trigonal Hg₂MgPAs (P3m1); DFT (LDA); average volume per atom: 20.8 Å3/atom
rhombohedral Al₂BiLaO₆ (R32); DFT (PBEsol); hole effective mass (harmonic mean over directions): 1.596 m0
cubic WP (F-43m); DFT (PBE); D(E) averaged from about 0.2 eV below to about 0.2 eV above EF: 1.414 states/eV per atom; Fermi-surface average of vF: 3.438 10⁵ m/s; total energy with respect to the WC structure type: 982.6 meV per atom
monoclinic Al₂GaAs₂P (Cm), +1.2% uniaxial strain parallel to [100]; DFT (PBE); average volume per atom: 22.8 Å3/atom